| Compound | Space group | Theory | Remark | Direction-averaged hole mass mh (harmonic mean) [m0] |
|---|---|---|---|---|
| K₃NaSe₂ | P-4m2 | optB88-vdW | doubtful | 3.073 |
| InGa₄P₅ | R3m | rev-vdW-DF2 | - | 0.213 |